InGaZnO4 in the amorphous state, O atom (neighbours Ga at 1.89 Å (which has 5 O), In at 2.04 Å (4 O), In at 2.25 Å (6 O); 4.06 Å from the defect) at an O vacancy holding one H (charge 0; as H on metal; the missing O was bonded to 1 In and 3 Zn; nearest metals Zn at 1.7 Å, Zn at 1.9 Å, Zn at 2.6 Å, In at 2.7 Å and Ga at 3.2 Å) by HSE06 on r2SCAN geometries (remark: not checked against measurements; a learned potential made the glass; this form is never the stable one in HSE06) => ¹⁷O isotropic hyperfine coupling constant -49.5 MHz, smallest-magnitude principal value of the ¹⁷O hyperfine tensor -25.0 MHz, principal value of A(¹⁷O) with the second-largest magnitude -25.3 MHz, principal ¹⁷O HFCC (largest in magnitude) -98.1 MHz